Calculated properties

crystal; space group; system; method; electron band mass [m_0]
ordered Sc0.75In0.25N; P2_1/m; +1.5% uniaxial strain along [100]; SCAN; 0.45
Pb3NbPO8; R3m; on the lattice of Pb3VPO8; rev-vdW-DF2; 0.64
Al2TaNbS8; C2; +3% biaxial strain in the (001) plane, other dimensions held; PBEsol; 0.70
alpha-AlF3; R-3c; -; r2SCAN; 0.55